Simulation summary

| compound | symmetry | theory | result |
|---|---|---|---|
| Na$_{2}$Li(NH$_{2}$)$_{3}$ | P4$_{2}$/m | DFT (r2SCAN) | mean Na Bader volume 9.0 Å³; mean Li Bader volume 3.1 Å³; mean N Bader volume 19.5 Å³; mean H Bader volume 4.1 Å³ |
| CaAl$_{4}$S$_{7}$ | Pmn2$_{1}$ | DFT (r2SCAN) | ΔE$_{hull}$ 53 meV per atom; crystal binding energy relative to isolated atoms 4.52 eV per atom; mass per unit volume 2.15 g/cm^3 |
| HfAgAu$_{2}$ | Pmmn | DFT (r2SCAN) | absorption cross section per unit volume of a small sphere in water from 400 to 700 nm 21 μm²/μm³; absorption cross section per unit volume of a small sphere in water from 700 to 1350 nm 5.5 μm²/μm³ |
| Rb3AgS2 | Ibam | r2SCAN+rVV10 shifted to the HSE06 gap | threshold energy for direct absorption of 1 per micrometer 3.67 eV; calculated excess of the optical onset over the energy gap 0.78 eV; threshold energy for direct absorption of 10 per micrometer 4.04 eV; coefficient of direct absorption for 589 nm light 0.00 per μm; maximum theoretical PV efficiency for a 0.5-micrometer-thick absorber (direct absorption only) 1.0 % |
| La4PdCu3 | Pmm2 | DFT (r2SCAN) | J$_{s}$ 0.016 T; spin polarization P at the Fermi energy -1 % |
| Eu2CaAsBr3 | P4/mmm, tetragonal | r2SCAN+rVV10 | J$_{s}$ 0.75 T; spin polarization P at the Fermi energy 100 % |
| Ta$_{4}$MoAs$_{4}$ | I4/m | DFT (r2SCAN) | incompressibility 139 GPa |
| Rb2CeSe3 | C2/m | r2SCAN + spin-orbit coupling | spin splitting of the valence band 0.00 meV; valence-band linear Rashba/Dresselhaus spin-splitting coefficient 0.00 eV Å; conduction band spin-splitting energy 0.00 meV; conduction-band spin-splitting coefficient α 0.00 eV Å |
| Rh$_{2}$Bi$_{3}$ | P6$_{3}$/mmc | DFT (r2SCAN) | Rh–Bi nearest-neighbor distance 2.76 angstrom |
| Na3Ag3As2 | R-3m | r2SCAN shifted to the HSE06 gap | refractive index for 589 nm light polarised normal to the c axis 4.67; c-axis refractive index at 589 nm 3.99 |
| MgRuF$_{6}$ | P$\bar{3}$1c | DFT (r2SCAN) | ΔE to next VB (same spin) 0.63 eV |
| CaYTe$_{2}$ | R$\bar{3}$m | r2SCAN+rVV10 | Im ε$_{inter}$ at ħω = 3 eV 3.0; Im ε$_{inter}$ at ħω = 5 eV 8.8 |
| Zn$_{2}$SnF$_{6}$ | P$\bar{3}$1m | DFT (r2SCAN) | elastic constant C$_{11}$ 121 GPa; elastic constant C$_{12}$ 73.3 GPa; elastic constant C$_{13}$ 62.9 GPa; elastic constant C$_{33}$ 79.2 GPa; elastic constant C$_{44}$ 30.9 GPa; elastic constant C$_{15}$ -10.8 GPa |
| 3R-Lu$_{2}$CCl$_{2}$ | - | r2SCAN+rVV10 | Lu 5d electron count per atom (filled states) 1.9; Lu 4f electron count per atom (filled states) 14; occupied Lu 4f band center relative to the valence band maximum -3.45 eV; C 2p electron count per atom (filled states) 3.5; occupied C 2p band center relative to the valence band maximum -0.89 eV; Cl 3p electron count per atom (filled states) 5.3 |
| disodium pentasulfide | Pba2 | DFT (r2SCAN) | electron effective mass 0.81 m0 |
| SrCuSbTe$_{3}$ | P2$_{1}$/m | r2SCAN+rVV10 | elastic constant C$_{46}$ 1.4 GPa |
| LaMgCuGa2 | I-4m2 | DFT (r2SCAN) | optical reflectivity R at 450 nm 50 %; optical reflectivity R at 550 nm 50 %; optical reflectivity R at 633 nm 54 %; optical reflectivity R at 650 nm 55 % |
| Mo$_{5}$Al | C2/m | DFT (r2SCAN) | mean interband ε″ (800–2500 nm) 56 |
| Sr$_{2}$Cu$_{4}$SnSb$_{3}$ | P$\bar{4}$m2 | DFT (r2SCAN) | colour parameter L* 68; a* (CIELAB colour) -2; color parameter b* -8; C* value in CIELAB color space 9 |
| ScMoN$_{2}$ | R$\bar{3}$m | DFT (r2SCAN) | ΔH$_{f}$ -1.30 eV per atom |
| BaZnAl$_{2}$ | R3m | DFT (r2SCAN) | free-carrier plasma frequency 3.76 eV; Fermi velocity v$_{F}$ (rms) 5.38 ×10⁵ m/s; λ × ρ$_{0}$ 20.6 ×10⁻¹⁶ Ω m²; lowest Drude plasma frequency 2.90 eV; largest principal plasma frequency 4.13 eV; ρ × λ (best axis) 17.8 ×10⁻¹⁶ Ω m² |
| TlTmTe$_{2}$ | R$\bar{3}$m | r2SCAN+rVV10 | valence-band hole effective mass within the ab plane 0.29 m0; c-axis hole effective mass 0.15 m0 |
| BaPtZn$_{3}$ | Imma | DFT (r2SCAN) | optical reflectivity R at 450 nm 42 %; optical reflectivity R at 550 nm 43 %; optical reflectivity R at 633 nm 44 %; optical reflectivity R at 650 nm 45 % |
| palladium(II) selenate | C2/c | DFT (r2SCAN) | effective mass m$_{n}$* for electrons 16° away from the c axis 2.8 m0; electron effective mass m* along a direction tilted 16° from the reciprocal axis a* 5.2 m0; electron effective mass along b 6.0 m0 |
| Sr2MgZn4Sn3 | P-4m2 | DFT (r2SCAN) | Zn 3d electron count per atom (filled states) 10; band center ε_3d − E$_{F}$ of occupied Zn states -7.68 eV; Sn 5s electron count per atom (filled states) 1.7; band center ε_5s − E$_{F}$ of occupied Sn states -7.74 eV; Sn 5p electron count per atom (filled states) 4.1; band center ε_5p − E$_{F}$ of occupied Sn states -2.66 eV |
| C$_{11}$H$_{9}$Cl$_{2}$NO$_{6}$ | P$\bar{1}$ | r2SCAN+rVV10 shifted to the HSE06 gap | calculated excess of the optical onset over the energy gap 0.02 eV; threshold energy for direct absorption of 10 per micrometer 3.00 eV; coefficient of direct absorption for 589 nm light 0.00 per μm; maximum theoretical PV efficiency for a 0.5-micrometer-thick absorber (direct absorption only) 14.1 % |
| Pt$_{2}$IrS$_{6}$ | C2/m | r2SCAN+rVV10 | ΔH$_{f}$ -0.39 eV per atom |
| Ba$_{2}$RhZn$_{3}$Sn$_{4}$ | P$\bar{4}$m2 | DFT (r2SCAN) | colour parameter L* 80; a* (CIELAB colour) -1; color parameter b* 9; C* value in CIELAB color space 9 |
| Sr$_{7}$CaN$_{3}$ | P3m1 | r2SCAN+rVV10 | free-carrier plasma frequency 1.51 eV; Fermi velocity v$_{F}$ (rms) 3.22 ×10⁵ m/s; λ × ρ$_{0}$ 72.8 ×10⁻¹⁶ Ω m²; lowest Drude plasma frequency 1.22 eV; largest principal plasma frequency 1.64 eV; ρ × λ (best axis) 62.8 ×10⁻¹⁶ Ω m² |
| Na$_{3}$Sr$_{3}$GaP$_{4}$ | P6$_{3}$mc | r2SCAN+rVV10 | m$_{e}$* (DOS) 0.29 m0; effective density of states in the conduction band at room temperature 4e+18 cm^-3; gap to the next-higher conduction band 0.82 eV; hole effective mass 0.68 m0; hole density-of-states effective mass 0.78 m0; 300 K effective density of valence-band states N$_{V}$ 1.7e+19 cm^-3 |
| La$_{6}$GeS$_{5}$ | C2/m | r2SCAN+rVV10 | DOS(E$_{F}$) 0.42 per eV per atom |
| NiGaAtO$_{6}$ | P$\bar{3}$1c | r2SCAN+U | electron effective mass in the ab plane 0.33 m0; electron m* (∥ c) 0.37 m0 |